Simulation summary

Q: What does SevenNet-l3i5 (machine-learned potential) give for Mg2Zn2SnWO8 (#12)?
A: The volume per atom is 11.9 Å3/atom.

Q: What does HSE12s give for ZrIrRhIn (#119)?
A: The DOS within ~0.2 eV of EF is 0.207 states/eV per atom and the Fermi-surface average of vF is 8.912 10⁵ m/s.

Q: What does evGW@r²SCAN give for ordered In0.5Ga0.5Se (#15)?
A: The calculated bandgap energy is 1.25 eV.

Task: estimate the GGA-PBEsol result for Lu4TeS5 (Pm).
Answer: bulk modulus K 49 GPa

Task: estimate the DFT-LDA result for rhombohedral tungsten disulphide.
Answer: lowest Γ-point phonon frequency excluding acoustic modes (imaginary reported as negative) 300.5 cm⁻¹

Task: estimate the optB86b-vdW result for Co2TaSi3 (#115) (remark: without LO-TO splitting).
Answer: top zone-centre optical mode 369 cm⁻¹

Task: estimate the r2SCAN meta-GGA result for BeCu2SnSeS3 (#1) (at 5 GPa) (remark: without LO-TO splitting).
Answer: top zone-centre optical mode 557 cm⁻¹

Task: estimate the HSE06 hybrid DFT result for Na2MgSiSe4 (#121).
Answer: calculated bandgap energy 3.12 eV